Simulation summary

cubic Hf3Pd3Sb4 (hafnium palladium antimonide) [I-43d] by r2SCAN meta-GGA -> effective mass of electrons 0.42 m_0
monoclinic Rb2MgBr4 (rubidium magnesium bromide) [P21/m] by r2SCAN+rVV10 -> effective mass of electrons 0.37 m_0
monoclinic K2LaPrO4 (potassium lanthanum praseodymium oxide) [P2/m] by r2SCAN meta-GGA -> effective mass of electrons 0.81 m_0
C18H16O5S [P-1] by r2SCAN+rVV10 -> effective mass of electrons 7.60 m_0
tetragonal LiBaGaSb2 (lithium barium gallium antimonide) [I-4m2] by r2SCAN+rVV10 -> effective mass of electrons 0.07 m_0
monoclinic AcCrO4F [C2/m] by r2SCAN meta-GGA -> effective mass of electrons 2.70 m_0
trigonal Ca6N3H2Br [P-3m1] by r2SCAN meta-GGA -> effective mass of electrons 1.10 m_0
Dion–Jacobson RbSr2Ta3O10 by r2SCAN meta-GGA -> effective mass of electrons 0.44 m_0
monoclinic SrAs2 (strontium arsenide) [P21/c] by r2SCAN+rVV10 -> effective mass of electrons 0.48 m_0
orthorhombic TlVO2(TeO3) [Pna21] by r2SCAN meta-GGA -> effective mass of electrons 9.10 m_0
monoclinic Na2Ag2CaBr6 (sodium silver calcium bromide) [C2/m] by r2SCAN+rVV10 -> effective mass of electrons 0.32 m_0
triclinic Mn(C3H6O)2(SCN)2 [P-1] by r2SCAN+rVV10 -> effective mass of electrons 5.40 m_0
triclinic NaTl2MnBr6 (sodium thallium manganese bromide) [P-1] by r2SCAN+U+rVV10 -> effective mass of electrons 3.00 m_0
monoclinic C16H12I2N4 [P21/c] by r2SCAN+rVV10 -> effective mass of electrons 16.00 m_0
orthorhombic ordered KI0.8Cl0.2 [Immm] by r2SCAN+rVV10 -> effective mass of electrons 0.37 m_0
monoclinic Ca2PtRhO6 (calcium platinum rhodium oxide) [C2/m] by r2SCAN meta-GGA -> effective mass of electrons 14.00 m_0